Crystal	Symmetry	Functional	Remark	ΔE_mix vs. Pmmm HfNb3O8 and Pmmm HfW3O8 [meV atom⁻¹]
HfNbW2O8	Pmmm	GGA-PBE	doubtful: it includes the strain energy of another functional's geometry	14.06